Computed values

Compound; System; Method; Remark; Result
Al(MeCp)(CH3)2 adsorbed on Al-terminated D023-ZrAl3(110); -; optB88-vdW//rev-vdW-DF2; "the same calculation in rev-vdW-DF2 missed its lab check on binding energies; some starts fell apart, so it may be short-lived"; "harmonic free energy of adsorption at 10 Pa (200 °C) -0.03 eV; harmonic free energy of adsorption at 10 Pa (300 °C) 0.28 eV; harmonic free energy of adsorption at 10 Pa (400 °C) 0.59 eV"
Al(acac)(CH3)2 adsorbed on Al/Cu-terminated θ-CuAl2(101); acac: acetylacetonate; rev-vdW-DF2; this method missed its lab check on binding energies; "harmonic free energy of adsorption at 10 Pa (200 °C) 0.40 eV; harmonic free energy of adsorption at 10 Pa (300 °C) 0.72 eV; harmonic free energy of adsorption at 10 Pa (400 °C) 1.04 eV"
CH3NC(CH3)NCH2 adsorbate on NiAl(100), Al-terminated; -; RPBE//rev-vdW-DF2; the same calculation in rev-vdW-DF2 missed its lab check on binding energies; "harmonic free energy of adsorption at 10 Pa (200 °C) -1.44 eV; harmonic free energy of adsorption at 10 Pa (300 °C) -1.13 eV; harmonic free energy of adsorption at 10 Pa (400 °C) -0.82 eV"
Al(Me-amd)(CH3)2 on the Al-terminated RuAl(100) surface; Me-amd: N,N'-dimethylacetamidinate; optB88-vdW//rev-vdW-DF2; the same calculation in rev-vdW-DF2 missed its lab check on binding energies; "harmonic free energy of adsorption at 10 Pa (200 °C) -0.16 eV; harmonic free energy of adsorption at 10 Pa (300 °C) 0.22 eV"